Computed values

orthorhombic TiGeSi2O8 (No. 71), -2% biaxial strain in the (100) plane by rigid-ion Morse (force field) → energy relative to the unstrained cell 11.13 meV/atom, mean in-plane stress, positive in tension -10.23 GPa
Cu (Fm-3m) by AM05 → density of states within about 0.2 eV of the Fermi level 0.296 states/eV per atom, mean Fermi velocity 10.99 10⁵ m/s, shear modulus (Hill average) 59.99 GPa, Young's modulus (Hill average) 160.3 GPa, elastic constant C11 202.8 GPa, elastic constant C12 142.5 GPa [lab value: shear modulus 48 GPa (fcc), Young's modulus 130 GPa (fcc, 298 K), C11 168 GPa (single crystal, 300 K), C12 122.1 GPa (single crystal, 298 K)]